DFT results

rev-vdW-DF2//r²SCAN+rVV10 run on α-cristobalite SiO2(101) with 4.9 single silanols per nm², etch step (*CH2)2(*O)SiF + HCl(g) → (*CH2)2SiClF + *OH (HCl breaking the Si-O back bond; CH2 in place of two of the site's O neighbours), 1.63 nm² cell (remark: not checked against measurements) finished: adsorption energy before reaction (negative if bound) = -0.49 eV, reaction energy (from the separated reactants to the product) = 0.45 eV